We ran r²SCAN on FeLa2LiO6 in R-3 and found that its formation energy per atom is -2.8 eV/atom.
When Al6Cr in Cmcm is calculated with r²SCAN, the formation energy per atom is 0.0 eV/atom.